Calculated properties

elementary step MoOCl* + * → MoCl* + O* on Mo(111)
functional: RPBE//rev-vdW-DF2
remark: this method puts whole depositions too far uphill
reaction energy (each species adsorbed separately): 0.21 eV

the reaction CH2CO* → CHCO* + H* on Ru(10-15)
functional: RPBE//rev-vdW-DF2
remark: not checked against measurements
reaction energy (each species adsorbed separately): -0.36 eV

a-Si$_{3}$N$_{4}$, reaction Si-N + H2 → Si-H + H-N of one molecule with one Si-N bond, average of 3 typical bonds
functional: PBE0-D3(BJ) on r2SCAN+rVV10 geometries
remark: the same calculation in r2SCAN+rVV10 missed its lab check on reaction energies; a learned potential made the glass; many such bonds gave no path; at some sites the attacked bond doesn't fully break
reaction energy (from the free gas and the empty glass, negative if favourable): 1.03 eV

the reaction Al(CH3CH(CH2)CH3)2(Cp)* → Al(CH3CH(CH2)CH3)2* + (Cp)* on Al-terminated Al3Ta(110)
functional: rev-vdW-DF2
remark: this method puts whole depositions too far uphill
reaction energy (each species adsorbed separately): -0.64 eV